Compound  Symmetry  System  Functional  Remark  Result
amorphous indium gallium oxide with an atomic In:Ga ratio of 2:1  -  O atom (bonded to 1 In and 2 Ga; 2.71 Å from the defect) at interstitial H (charge -1; as H on metal; nearest metals Ga at 1.8 Å, In at 1.8 Å, In at 2.9 Å, Ga at 3.0 Å and Ga at 3.3 Å)  r2SCAN  not checked against measurements; a learned potential made the glass; usually not the lowest form at this charge; without the cell's charged background, about 0.2 eV higher per unit of positive charge; with the core hole its sign may differ  initial-state O 1s core-level shift (CLS) from the mean O binding energy in the defect-free film -0.20 eV; initial-state ΔBE(O 1s) vs. the same atom without the defect -0.27 eV
monoclinic hafnium(IV) oxide  P2_1/c, #14  Sn–vacancy complex (SnHf–VO), 3-fold Hf-coordinated O site, mean distance 2.08 Å, total magnetic moment 0 μB for q = +2 and 1 μB for q = +1, metastable configuration for q = +2  DD-r2SCAN  one charge is never the lowest (negative U); such values missed their lab check  vertical emission energy for radiative capture of an electron by the defect in charge state +2 1.44 eV; vertical optical transition energy for electron ionization at q = +1 4.50 eV
thermal ALD of Ir on Ir(211) from Ir(CH2CHCH2)(CO)3, then H2  -  doses: 10 Pa for 2 s then 100 Pa for 10 s, with 5 s purges  a mean-field microkinetic model on r2SCAN+rVV10//rev-vdW-DF2 (worse than guessing on published processes)  this model missed its lab check; every site acts as a step edge in the model; the precursor already loosens a ligand as it lands; the model has no sink for the precursor's carbon, so any that stays limits growth; near this end, growth that counts as self-limited may still rise with the dose  onset temperature of the ALD window in a scan from 50 to 400 °C 100 °C
amorphous Si2N2O with 1.7 × 10¹⁴ NH2/cm², 3.4 × 10¹⁴ OH/cm² and 3.4 × 10¹⁴ NH/cm²  -  etch step (*NH)2(*O)Si(OH) + HF(g) + H2O(g) → (*NH)(*O)SiF(OH) + *NH2 + H2O(g) (HF breaking the Si-N back bond, with H2O as the proton's relay), Si site with initial bond lengths Si-O 1.62, 1.66 Å and Si-N 1.70, 1.73 Å, breaking the 1.73 Å bond, 1.18 nm² cell  transition-state theory on RPBE//r2SCAN+rVV10  r2SCAN+rVV10 missed its lab check on barriers; its edge-sharing tetrahedra may be unusually reactive; one patch of a glass that a learned potential made; one site of one small amorphous model; the surface is metastable, as it has a lower form  log10 k (k in s⁻¹, reaction from the adsorbed state, 25 °C) -12.7; log10 k (k in s⁻¹, reaction from the adsorbed state, 250 °C) -2.6; log10 k (k in s⁻¹, reaction from the adsorbed state, 600 °C) 2.8
vitreous GeO2  -  reaction Ge-O + H2O → Ge-OH + H-O of one molecule with one Ge-O bond, one typical bond, r = 1.75 Å, θ(Ge–O–Ge) = 122°, nearest neighbors of attacked Ge: 4 O, of leaving O: 2 Ge  r2SCAN on r2SCAN+rVV10 geometries  barely checked against measurements; a learned potential made the glass; probably about 0.2 eV too low, to judge by coupled cluster on molecules; the attacked bond doesn't fully break  saddle-point energy (isolated molecule + pristine glass taken as zero) 0.98 eV
dissociation of adsorbed AlH3(N(CH3)3) into adsorbed AlH3 and adsorbed N(CH3)3 on Co(0001)  -  -  harmonic transition-state theory on r2SCAN+rVV10//rev-vdW-DF2  the same calculation in rev-vdW-DF2 missed its lab check on barriers; it probably has a faster way to split; no saddle, and the path may rise further  log10 k_f(200 °C) in s⁻¹ -4.0; log10 k_f(300 °C) in s⁻¹ -0.9; log10 k_f(400 °C) in s⁻¹ 1.3; log10 k_b (s⁻¹ per site, unit coverages) at 300 °C 6.1; log10 of the reactive sticking probability at 300 °C 0.0
aqueous [NbO(C2O4)(OH)2(H2O)]⁻  -  distorted octahedral, singlet, ligand bound by 2 carboxyl O; ligand, in any protonation state: oxalate  ωB97M-V/SMD//B3LYP-D4 with no outer waters  -  HOMO eigenvalue -10.047 eV; orbital energy of the possibly diffuse LUMO 0.763 eV; continuum-model energy of solvation -322.2 kJ/mol; total dipole moment (COM origin) 13.06 D
reduced-density amorphous InGaZnO4 (ρ = 5.24 g cm⁻³)  -  O atom (bonded to 1 In, 2 Ga and 1 Zn; 3.92 Å from the defect) at an O vacancy holding one H (charge -1; as H on metal; the missing O was bonded to 2 In and 2 Zn; nearest metals In at 1.5 Å, In at 2.1 Å, Zn at 2.5 Å, Zn at 2.6 Å and Ga at 3.9 Å)  HSE06 on r2SCAN geometries  such values missed their lab check; a learned potential made the glass; metals trap two of the electrons, and in HSE06 such forms are almost never as stable as charge +1  C_Q(¹⁷O) 2.93 MHz
the aqueous reaction CH3C(O)OOH + SiH2(OH)(GeH3) → CH3COOH + SiH2(OH)(OGeH3)  -  undissociated molecules at 1 mol/L in pure water, no explicit solvent  ωB97M-V/C-PCM//B3LYP-D4  checked against only a few measurements  ΔG_rxn at 25 °C -460.0 kJ/mol
aluminium nitride (AlN)  -  vacancy–vacancy complex (VAl–VN), charge +1, spin 1/2, about C1 symmetry, nucleus: Al with 4 N at 1.87 to 1.90 Å, 1.87 Å from the atom with the most spin  HSE06  the isotropic part lacks core polarization  isotropic ²⁷Al HFCC -28.3 MHz; ²⁷Al anisotropic hyperfine constant b (A∥ = a + 2b) 0.97 MHz
β-trisilicon tetranitride  P6_3/m, #176  C–vacancy complex (CN–VN), charge state +2, on the N site with 3 Si neighbors at 1.73 Å and the N site with 3 Si neighbors at 1.73–1.74 Å  r2SCAN  such values missed their lab check  N 1s core-electron binding energy shift ΔCEBE referenced to defect-free bulk (initial-state model, mean of 2 atoms at a distance of 2.6 Å from the defect centre) 1.14 eV; N 1s core-electron binding energy shift ΔCEBE referenced to defect-free bulk (initial-state model, mean of 2 atoms at a distance of 2.8 Å from the defect centre) 1.51 eV; N 1s core-electron binding energy shift ΔCEBE referenced to defect-free bulk (initial-state model, mean of 2 atoms at a distance of 3.1 Å from the defect centre) 1.23 eV; N 1s core-electron binding energy shift ΔCEBE referenced to defect-free bulk (initial-state model, mean of 2 atoms at a distance of 3.6 Å from the defect centre) 0.64 eV; N 1s core-electron binding energy shift ΔCEBE referenced to defect-free bulk (initial-state model, mean of 2 atoms at a distance of 3.7 Å from the defect centre) 1.87 eV; initial-state N 1s core-level binding energy shift relative to the pristine crystal, averaged over 2 atoms at 4.1 Å from the defect center (lower value of 2 inequivalent site types at that distance) 0.54 eV
reaction CH2NCH* → CH2N* + CH* on Mo/Si-terminated tetragonal MoSi2(110)  -  -  rev-vdW-DF2  -  stretched C-N bond length in the TS geometry (bond breaking) 2.16 Å; TS imaginary mode frequency with a frozen slab (absolute value) 254 1/cm; net adsorbate charge at the transition state from Bader analysis -2.16 e; ZPE difference between transition state and initial state -0.09 eV